Simulation summary

OH-terminated SiO2(101) (α-cristobalite, single silanols, 4.9 OH nm⁻²), etch step (*O)SiF3 + HF(g) + H2O(g) → *OH + H2O(g) + SiF4(g) (HF breaking the last Si-O back bond, with H2O as the proton's relay), computational cell spanning 1.63 nm² in the surface plane / r2SCAN+rVV10 / newly formed O–H bond distance in the product state: 0.96 Å